DFT results

A (01-12)-oriented surface of rhombohedral Y5Ti3N8 [R-3m] was studied in r2SCAN, where its surface energy γ equals 1.06 J/m2. A (110)-oriented surface of tetragonal Mg3HgTe4 [I-42m] was studied in r²SCAN+rVV10, where its surface energy γ equals 0.41 J/m2.